DFT results

## AlH2Cp adsorbed on Al-terminated Ni2Al3(10-11)
detailed balance with unit sticking on r2SCAN+rVV10//rev-vdW-DF2 results
remark: the same calculation in rev-vdW-DF2 missed its lab check on binding energies; an adsorbate's ring lies on the surface, and has nearly left its metal
log10 of the rate constant for desorption in s⁻¹ at 200 °C: -8.3
log10 of the rate constant for desorption in s⁻¹ at 300 °C: -3.4
log10 of the rate constant for desorption in s⁻¹ at 400 °C: 0.1

## a-In–Ga–Zn–O with cation ratio In:Ga:Zn = 2:1:3, O atom (bonded to 1 In, 1 Ga and 1 Zn; 3.43 Å from the defect) at interstitial H (charge +1; as a hydroxyl; nearest metals In at 2.5 Å, In at 2.7 Å, In at 2.8 Å, Zn at 2.9 Å and Zn at 3.1 Å)
LAK on r2SCAN geometries results
remark: such values missed their lab check; a learned potential made the glass
¹⁷O NMR quadrupolar coupling parameter C_Q: 4.23 MHz

## hydroxylated monoclinic HfO2(001), with 7.6 bridging OH per nm², C atom (in C8H24N4Ta; bonded to 3 H and N; one of 8 alike) of the adsorbed product of the step O-H* + Ta(NMe2)5 → O-Ta(NMe2)4* + HNMe2, coverage 0.95 per nm²
HSE06 ΔSCF on r2SCAN+rVV10 geometries results
remark: not checked against measurements; the product may have lower forms
C 1s XPS binding-energy shift relative to C bonded to 3 H and N in gas-phase pentakis(dimethylamino)tantalum: -0.17 eV

## reactant complex of the gas-phase protolysis MoHCp(CO)3 + HCOOH → Mo(HCOO)Cp(CO)3 + H2, 2S+1 = 1
ωB97X-D3(BJ) results
length of the Mo–H bond that is cleaved in the reaction: 1.71 angstrom
MBO of the Mo–H bond that breaks in the reaction: 0.72
length of the H–O bond that is cleaved in the reaction: 0.98 angstrom
MBO of the H–O bond that breaks in the reaction: 0.91
Mo–O separation for the bond created by the reaction: 4.05 angstrom
Mayer bond order of the new Mo–O bond made by the reaction: 0.00

## polar orthorhombic (Pca21) Hf0.75Zr0.25O2 with Y on 12.5% of the cation sites and compensating vacancies on 3.12% of the O sites, stress-free, one quasi-random Hf21Zr7Y4O62 cell, uniform polarization reversal with oxygen crossing the cation planes, through Pbcm
DFT (PBEsol) results
remark: the same calculation in r2SCAN+rVV10 missed its lab check; real films switch at far lower fields
homogeneous-switching coercive field from the path's steepest slope, forward: 23.0 MV/cm
Ec (intrinsic, max. path slope, backward): 30.3 MV/cm

## wurtzite GaN (P63mc, No. 186), V_Ga-Ca_Ga complex, total spin moment of 2 μB in the -2 charge state and 1 μB in the -3 charge state
r2SCAN meta-GGA results
remark: one charge is never the lowest (negative U); the pair isn't bound at some charges; such values missed their lab check
Franck–Condon energy EFC in final charge state -2, from the ground-state geometry of initial charge state -3: 0.35 eV
SHR in charge state -2, from the geometry of charge state -3: 8.1
effective phonon energy ħΩ in charge state -2, along the -2/-3 configuration coordinate: 31 meV
Franck–Condon energy EFC in final charge state -3, from the ground-state geometry of initial charge state -2: 0.42 eV
SHR in charge state -3, from the geometry of charge state -2: 9.2
effective phonon energy ħΩ in charge state -3, along the -2/-3 configuration coordinate: 36 meV

## α-cristobalite SiO2(101) at a hydroxyl coverage of 4.9 nm⁻² (one OH per silanol Si), reaction O-H* + B(OMe)3 → O-B(OMe)2* + MeOH (first ligand exchange), slab area 1.63 nm² per cell
HSE06-D3(BJ)//r2SCAN+rVV10 results
calculated band gap of the thin slab before the reaction step (surface states included): 7.75 eV
E_HOMO − E_vac of the slab before the reaction step: -9.19 eV
vacuum-aligned lowest empty level of the slab before the surface reaction: -1.44 eV
calculated thin-slab band gap including surface states at the transition state: 6.56 eV
calculated band gap of the thin slab after the reaction step (surface states included, any gas-phase product removed): 7.15 eV
highest occupied orbital energy E_HOMO of the reacted slab (vacuum level at zero, any gaseous product desorbed): -8.24 eV

## a-SrTiO3, reaction Ti-O + HCl → Ti-Cl + H-O of one molecule with one Ti-O bond, at a representative 1.83 Å Ti–O bond, attacked Ti coordinated by 5 O, leaving O by 2 Ti and 2 Sr at 90°, 94° and 129° to the bond
rev-vdW-DF2 on r2SCAN+rVV10 geometries results
remark: the same calculation in r2SCAN+rVV10 missed its lab check on reaction energies; a learned potential made the glass; other bonds change too; the search is unsure in glasses with a metal; the molecule falls apart with no barrier; the attacked bond doesn't fully break
energy of reaction from the separated gas molecule and glass, negative when energetically favored: 0.40 eV

## the gas-phase ligand exchange AlH(C2H5)2 + AlH3 → AlH2(C2H5) + AlH2(C2H5)
r2SCAN-D4//ωB97X-D3(BJ) results
remark: not checked against measurements
ΔH_rxn at 298 K: -0.3 kJ/mol

## clean aluminum (111) surface, ordered monolayer of the alcohol C10H5F17O (R-OH → RO* + ½ H2, R = 1H,1H,2H,2H-perfluorodecyl), 2.9 molecules/nm², 1 per cell
rev-vdW-DF2 results
remark: this kind of calculation missed its lab check; such changes were mostly too negative; a thicker slab binds a little more weakly
ΔWF upon coating: -0.67 eV

## Ru (P63/mmc, No. 194), randomly distributed substitutional Ar on Ru sites, N_defects/N_sites = 6.2/100
DFT (PBEsol) results
density: 11.8 g/cm3
volume change relative to the perfect crystal with the same number of lattice sites (uncertainty at least 0.5 percentage points): 3.2 %

## transition state for conversion of WOCl2I2 and HI into WOClI3 and HCl by homogeneous vapor-phase protonolysis, on the singlet potential energy surface
ωB97X-D3(BJ) results
imaginary frequency magnitude: 410 cm⁻¹
Hirshfeld fragment charge (first reactant): -0.15 e

## 2H-WSe2 (P63/mmc) with Os on 4.17% of the W sites (6.7×10²⁰ cm⁻³), bulk layered crystal, periodic array of neutral dopants, at the undoped r2SCAN+rVV10 lattice, site symmetry mm2, no spin-orbit coupling
r2SCAN on r2SCAN+rVV10 geometries results
remark: not checked against measurements
host-core-aligned shift of the valence band maximum (VBM) with doping: -0.087 eV
Bloch character retained by the valence band edge: 86 %
proportion of the VBM wavefunction residing on Os: 4.9 %
host-core-aligned shift of the conduction band minimum (CBM) with doping: -0.061 eV
retained spectral weight at the conduction band minimum (CBM): 83 %
CBM weight on Os: 7.7 %

## W2C (P-31m, No. 162), Nb_W defect
r2SCAN meta-GGA results
Bader charge on Nb: 1.33 e
μ(Nb): 0 μ_B
defect relaxation volume: 1.9 Å3
closest Nb-C contact: 2.14 angstrom

## atomic Cl adsorbed on Si-terminated tetragonal WSi2(112) precovered with 4.8 CH3 per nm², 1.24 nm² cell
rev-vdW-DF2 results
remark: this method missed its lab check on clean surfaces
adsorption energy E_ads (negative = bound): -2.86 eV
ΔE_ads relative to the clean surface (positive = weaker adsorption): 0.96 eV

## rutile-structured SnO2(110) after surface fluorination to 9.3 F/nm², reaction SnH3* + F* + SiH4(g) → SnH4* + SiH3F(g) at a top Sn atom (originally bonded to 5 O and 1 F), 1.29 nm^2 surface supercell
ωB97M-V//r2SCAN+rVV10 results
remark: not checked against measurements; a state may be metastable; sensitive to the slab's thickness; the last uptake includes an O atom's return to its site
reaction energy for uptake of the ligand: 0.02 eV

## Re (P63/mmc, No. 194), substrate-free layer, 1.12 nm thick, parallel to the (0001) plane, number of atomic layers N = 5
r2SCAN meta-GGA results
remark: this method missed its lab check on elements' work functions
WF: 5.06 eV

## a-In–Ga–Zn–O with cation ratio In:Ga:Zn = 2:1:2, Ga atom (bonded to 5 O at 1.86 to 2.33 Å), undefected host, quenched structure no. 5
r2SCAN with semicore states results
remark: such values missed their lab check; a learned potential made the glass; the sign means little, as η is near 1
⁷¹Ga NMR quadrupolar coupling parameter C_Q: 16.4 MHz

## GaN(0001)–Al2O3 interface structure, O atom (bonded to 3 Al at 1.85 to 1.89 Å; 2.8 Å from the defect's centre; 3.5 Å into the amorphous Al2O3 from the interface at the N face (000-1) of GaN) at interstitial H (charge +1; 5.3 Å into the amorphous Al2O3 from the interface at the N face (000-1) of GaN) in a stack
r2SCAN ΔSCF on HSE06 geometries results
remark: atoms' shifts narrowly missed their lab check; one small model of the interface; the glass has partly ordered; includes a wider rearrangement of the stack
ΔEB(O 1s) referenced to the average line position inside the a-Al2O3 layer without the defect: 0.68 eV

## bare W(110), surface W atom (bonded to 10 W, and to C of the adsorbate; level with the adsorbate-free surface's top heavy atom) beside the adsorbed product of the step Et* → CH2=CH2* + H* (earlier: Et is adsorbed alone), coverage 0.88 per nm²
RPBE ΔSCF on r2SCAN+rVV10 geometries results
remark: its lab check passed, but had no case like this; the product may have lower forms
W 4f7/2 BE (vs. EF, one-point calibration to experiment): 31.28 eV
EB(W 4f7/2) − EB(substrate W 4f7/2): -0.12 eV

## β-Si3N4 (P63/m), Tc on Si's site, charge -2, spin 1/2, about C1 symmetry, nucleus: Si with 4 N at 1.65 to 1.76 Å, 3.03 Å from the atom with the most spin
r2SCAN on HSE06 geometries results
remark: the isotropic part lacks core polarization
²⁹Si isotropic hf coupling (Axx + Ayy + Azz)/3: -36.6 MHz
²⁹Si anisotropic hyperfine parameter b (with A∥ = a + 2b): -1.31 MHz

## Si2H6* → SiH3SiH2* + H* on the Si-terminated Mo3Si(110) surface with 3.7 PF3/nm² preadsorbed, cell cross-section 1.35 nm^2
harmonic transition-state theory on optB88-vdW//rev-vdW-DF2 results
remark: the same calculation in rev-vdW-DF2 missed its lab check on clean surfaces' barriers; the layer rearranges into a higher form than its reference, and a lower one may exist
log10 of the forward rate constant in s⁻¹ at 200 °C: 12.4
log10 of the forward rate constant in s⁻¹ at 300 °C: 12.5
log10 of the forward rate constant in s⁻¹ at 400 °C: 12.7
lg(k_rev/s⁻¹) at 300 °C, site-normalised, unit coverages: 9.7
decadic logarithm of the reactive sticking coefficient at 300 °C in the absence of blocking by the layer: 0.0

## clean (2 × 1) Si(001) surface, band of the Si-H stretch of SiH3 bonded to C (the lower in wavenumber of 2 such; 2 modes per cell) at the reacting site after the step SiH4(g) → SiH3* + H* (at the two atoms of one dimer (bare Si and bare C)), supercell cross-section 2.4 nm²
rev-vdW-DF2 results
remark: another conformer than in r2SCAN+rVV10; the product may have lower forms
intensity-weighted band centre (harmonic): 2115 cm⁻¹

## Nb4N3 (I4/mmm), Ge on N's site, the lowest of the inequivalent sites, rich limits set by the pure elements or spontaneous vacancies, ignoring other compounds
RPBE on r2SCAN geometries results
remark: not checked against measurements
heat of solution of bulk germanium at the Nb-rich limit: 3.42 eV
heat of solution of bulk germanium at the N-rich limit: 5.25 eV